Computed values

monoclinic ordered In₀.₁₂₅Al₀.₈₇₅N in Cm, C_In, ordered alloy by HSE06 => minimum C–N interatomic distance in charge state +1 1.56 Å, magnitude of the C displacement from its lattice site for defect charge +1 0.03 Å, minimum C–N interatomic distance in charge state 0 1.47 Å, magnitude of the C displacement from its lattice site for defect charge 0 0.66 Å, minimum C–N interatomic distance in charge state -1 1.57 Å, magnitude of the C displacement from its lattice site for defect charge -1 0.95 Å
α-Si₃N₄, C_Si, Wyckoff position 6c, coordinated by 4 N at an average distance of 1.74 Å by DD-RSH-CAM (remark: this charge state isn't settled) => minimum C–N interatomic distance in charge state +2 1.34 Å, magnitude of the C displacement from its lattice site for defect charge +2 0.34 Å, minimum C–N interatomic distance in charge state +1 1.50 Å, magnitude of the C displacement from its lattice site for defect charge +1 0.10 Å, minimum C–N interatomic distance in charge state 0 1.50 Å, magnitude of the C displacement from its lattice site for defect charge 0 0.09 Å